At the r²SCAN level, Ho₆Ni₆In₆H in P6̄ (no spin) shows an E_form of -0.6 eV atom⁻¹.
According to r²SCAN, Ba2NbS4 in I4/mmm has a Wulff shape elongation of 1, a flatness of the crystal's equilibrium form of 1.218, a relative area of the most exposed facet family in the Wulff construction of 36 %, a mean specific surface energy of the Wulff polyhedron of 0.47 J m-2 and a formation energy of a 5 nm nanoparticle of -1.822 eV atom⁻¹.
At the r2SCAN+U level, BaV₃O₈ in P2₁/m shows a V/N of 13 Å³/atom.
At the r2SCAN+U level, Ca₃Co₁₆MnO₃₂ in P1 shows an E_form of -1.4 eV atom⁻¹.
At the r²SCAN level, AgAuSe in Cmcm shows an E_form of -0.1 eV atom⁻¹.
According to r2SCAN+rVV10, Mo3S4 in R-3 has a Wulff shape elongation of 1.01, a flatness of the crystal's equilibrium form of 1, a mean specific surface energy of the Wulff polyhedron of 0.673 J m-2, a formation energy of a 5 nm nanoparticle of -0.678 eV atom⁻¹ and a sphericity (Wulff construction) of 0.90.
At the r²SCAN level, Sr₁₁SnV₂₄O₇₂ in Pm shows a calculated band gap Eg of 1.9 eV.
According to HSEsol, Cs10AsPS8Cl4 in Imm2 has an E_form of -1.4 eV atom⁻¹.